We ran r2SCAN+U on BaNi3V2O8(OH)2 in R-3m and found that its D_calc is 4.60 g/cm³ and its decomposition energy (negative if stable) is -14 meV atom⁻¹. When Ag2CdSiO4 in I-4 is calculated with r2SCAN+rVV10, the modulus of elasticity in shear is 18 GPa and the elastic modulus (E) is 51 GPa. When MnGa2 in P4/mmm is calculated with r2SCAN+DMFT at 600 K with a fixed double counting, the DMFT magnetic-ion character of the band-edge states (lesser of the two edge values, 0 if there is no gap or a broad band defines it) is 0.00 %. When the (10-10) Zr5AgSn3 surface in P63/mcm is calculated with r2SCAN meta-GGA, the surface energy σ is 1.37 J/m^2. When the (201) NdNi2Bi2 surface in P4/nmm (no spin) is calculated with r2SCAN meta-GGA, the surface energy σ is 0.67 J/m^2. When SiSe in Cmc21 is calculated with HSE06 hybrid DFT, the computed E_gap is 0.91 eV. As measured, TiB2 (P6/mmm) has a shear modulus of 249 GPa (ceramic) and a Young's modulus of 560 GPa (ceramic, >95% dense). When AlB2-type TiB2 is calculated with r2SCAN meta-GGA, the modulus of elasticity in shear is 266.5 GPa and the elastic modulus (E) is 596 GPa. We ran r2SCAN+rVV10 on Hg3CdS4 in P-43m and found that its E_f is -0.34 eV/atom. When BaSn2 in P-3m1 is calculated with HSE06 with spin-orbit coupling, the computed E_gap is 0.00 eV. We ran r2SCAN meta-GGA on Ca2P2Se6 in P21/c and found that its E_f is -1.06 eV/atom. We ran r2SCAN+rVV10 on the (120) surface of BeGeN2 in Pna21 and found that its surface energy σ is 2.33 J/m^2. When La2TiN3 in Immm is calculated with r2SCAN meta-GGA, the largest site-resolved magnetic moment is 0.21 μB, the magnetic polarization J is 0.00 T and the energetic preference for ferromagnetism over the lowest-lying alternative ordering is -17 meV per magnetic atom. When Li8MnO6 in R-3 is calculated with HSE06 hybrid DFT, the computed minimum direct band gap is 4.13 eV. When perovskite FeTiO3 is calculated with r2SCAN+U, the magnetic moment per atom is 0.00 μB/atom. We ran r2SCAN meta-GGA on CuScSeS in P3m1 and found that its magnetic moment per atom is 0.00 μB/atom. We ran r2SCAN+U on Ba4Mn3O10 in Cmce and found that its D_calc is 6.08 g/cm³ and its decomposition energy (negative if stable) is -10 meV atom⁻¹.